| formula | case | functional | Ru-Cl bond length within the adsorbate [Å] |
|---|---|---|---|
| adsorbed RuCl2(CO)3 on the mixed Ru/Si-terminated (110) surface of CsCl-type RuSi with a precoverage of 10.3 H atoms per nm² | 0.97 nm² cell | rev-vdW-DF2 | 2.50 |